First-principles data

As3Cd2Ge2P in C2, #5; r2SCAN meta-GGA; computed Eg: 0.38 eV
AlCuGaIr in Cmme, #67; DFT (PBEsol); bulk modulus B0: 191 GPa